Calculated properties

a Pca2_1 HfO₂ (011) slab in vacuum (8 cation layers) (polar axis c, with 1 × (OH⁻ added on the positive face and H⁺ added on the negative face) per 37 Å² cell) was studied in r2SCAN+rVV10 (remark: not checked against measurements; sensitive to the arrangement of H), where its vacuum level step across the film (positive-polarization side minus negative-polarization side) equals 1.31 eV.

a Pca2_1 ZrO₂ (111) slab in vacuum (2 cation layers) (polar axis c, with 4 H2O taken up on each face and 1 × (H⁺ taken off on the positive face and H⁺ added on the negative face) per 46 Å² cell) was studied in HSE06 on r2SCAN+rVV10 geometries (remark: not checked against measurements; some molecules are loosely bound and turn easily; sensitive to the arrangement of H), where its vacuum level step across the film (positive-polarization side minus negative-polarization side) equals 0.68 eV and its ionisation energy minus that of the adsorbate-free film (taken from the bulk valence band edge, mean of both sides) equals -1.39 eV.

a Pca2_1 Hf₀.₅Zr₀.₅O₂ (001) slab in vacuum (6 cation layers) (polar axis c, Hf and Zr in alternate planes, with 3 H2O taken up on each face and 1 × (H⁺ taken off on the positive face and H⁺ added on the negative face) per 26 Å² cell) was studied in PBEsol on r2SCAN+rVV10 geometries (remark: not checked against measurements; some molecules are loosely bound and turn easily; sensitive to the arrangement of H), where its vacuum level step across the film (positive-polarization side minus negative-polarization side) equals 0.90 eV.